First-principles data

francium potassium chloride (FrKCl₂) in No. 166
functional: r2SCAN
volume: 37.9 Å³/atom

hafnium tungsten carbide (HfW₂C₃) in No. 164
functional: AM05
density of states within about 0.2 eV of the Fermi level: 0.440 states/eV per atom

Sb2O3 in P21/c, -3.6% biaxial strain in the (010) plane, other dimensions held
functional: evGW0@r²SCAN
theoretical band gap: 3.26 eV
experimental value: unstrained Sb2O3 (senarmontite, Fd-3m): band gap 4.2 eV

manganese nickel palladium selenide (MnNiPdSe₆) in No. 149
functional: rVV10
remark: not the ground state
density of states within about 0.2 eV of the Fermi level: 0.416 states/eV per atom
spin polarisation near the Fermi level: 0.05 %
largest spin moment on one atom: 2.829 μB

hafnium zirconium tantalum nitride (Hf₂ZrTaN₄) in No. 156
functional: r2SCAN
resistivity from phonons at 300 K (in the basal plane): 112.5 μΩ cm
resistivity from phonons at 300 K (along c): 17.42 μΩ cm
electron-phonon coupling constant λ: 0.583
electrons' mean free path at 300 K: 4.634 nm

potassium lead thallium bromide (KPbTlBr₆) in No. 149
functional: PBEsol
mean electronic relative permittivity: 3.867
long-wavelength refractive index (mean over directions): 1.966

scandium titanium phosphide (ScTiP₂) in No. 123
functional: HSE06
density of states within about 0.2 eV of the Fermi level: 0.374 states/eV per atom
mean Fermi velocity: 6.204 10⁵ m/s
shear modulus (Hill average): 82.28 GPa
Young's modulus (Hill average): 202.4 GPa
elastic constant C11: 223.4 GPa
elastic constant C12: 105.3 GPa

bismuth oxytelluride in No. 139, +0.8% (001) biaxial strain
functional: HSE06
theoretical band gap: 0.27 eV

2H-YCuO₂, +0.8% (10-10) biaxial strain
functional: r2SCAN
energy relative to the unstrained cell: 1.448 meV/atom
mean in-plane stress, positive in tension: 2.071 GPa

In5As4Sb in I-4
functional: r²SCAN+SOC
formation energy: -0.36 eV/atom

Y₂Zr₂Ag intermetallic in No. 139
functional: r2SCAN
density: 6.199 g/cm³
mean distance to the nearest neighbour: 3.145 Å
lattice constant a: 3.398 Å
lattice constant c: 21.73 Å
mean distance from the Y site to its 12 nearest neighbours: 3.307 Å

scandium dioxide in No. 71
functional: LDA
theoretical smallest direct gap: 3.211 eV